Calculated properties

Task: estimate the HSE06 on r²SCAN geometries result for a Zn atom (neighbours O at 1.92, 1.97, 2.01 and 2.12 Å; nearest metal Ga at 2.80 Å; 1.83 Å from the defect) at an O vacancy (charge +1; the missing O was bonded to 1 In, 1 Ga and 1 Zn; nearest metals Ga at 1.6 Å, Zn at 1.8 Å, In at 2.0 Å, Zn at 3.4 Å and In at 3.4 Å) in amorphous InGaZnO4 cooled from the melt at 3 K/ps (remark: not checked against measurements; a learned potential made the glass; the isotropic part lacks core polarization; this form is never the stable one in HSE06).
Answer: isotropic part of the ⁶⁷Zn hyperfine interaction 27.4 MHz, principal value of A(⁶⁷Zn) with the smallest magnitude 25.0 MHz, ⁶⁷Zn hyperfine coupling Ayy (intermediate-magnitude principal value) 26.3 MHz and ⁶⁷Zn hyperfine coupling Azz (largest-magnitude principal value) 30.7 MHz